tungsten(IV) sulfide, tungsten recoil atom, 2H polytype, coordinated by 6 S, 150-atom supercell, T = 0 K, r2SCAN+rVV10 lattice parameters, recoil direction about 3° from [1̄010] and 38° from the direction to a bonded neighbor, impact parameter 1.5 Å with the S atom 1.9 Å ahead, single trajectory at a recoil energy of 32.6 eV by RPBE on r2SCAN geometries (remark: not checked against measurements; may be off, as a trajectory didn't conserve energy well) -> trajectory maximum of E_pot − E_pot(perfect crystal) 25.96 eV
indium gallium zinc oxide, oxygen recoil atom, layered, Ga/Zn-ordered, axes b < a < c, PKA bonded to 1 Ga and 3 In, 182-atom supercell, 0 K, recoil ~3° off [1̄00], 28° from the closest bond direction, impact parameter 1.1 Å to the In atom 2.0 Å ahead, single trajectory, recoil energy 22.6 eV by RPBE on r2SCAN geometries (remark: not checked against measurements; may be off, as a trajectory didn't conserve energy well; may depend on the k-points and the cell's size) -> trajectory maximum of E_pot − E_pot(perfect crystal) 15.49 eV
AlAs [F-43m], recoiling As atom, bonded to 4 Al, 144-atom cell at 0 K, kicked along [1 0.08 0.09], 55° from pointing at a bonded neighbour, on a line that passes 1.5 Å from the Al atom 4.5 Å ahead, one trajectory after a recoil of 14.3 eV by HSE06 on r2SCAN geometries (remark: not checked against measurements) -> trajectory maximum of E_pot − E_pot(perfect crystal) 11.54 eV
disilicon dinitride oxide, oxygen recoil atom, Si2N2O-type structure (a > b > c), 2 Si neighbours, 200 atoms, 0 K, knock-on launched ≈3° from [100], 18° off the nearest bonded-neighbour direction, 0.5 Å impact parameter with the Si atom 1.6 Å ahead, single 35.7 eV recoil by r2SCAN molecular dynamics -> potential energy relative to the perfect crystal at 2.71 fs 11.88 eV, potential energy relative to the perfect crystal at 3.84 fs 20.28 eV, potential energy relative to the perfect crystal at 5.9 fs 11.41 eV, potential energy relative to the perfect crystal at 8.6 fs 7.26 eV, potential energy relative to the perfect crystal at 12.56 fs 11.59 eV, potential energy relative to the perfect crystal at 19.15 fs 14.02 eV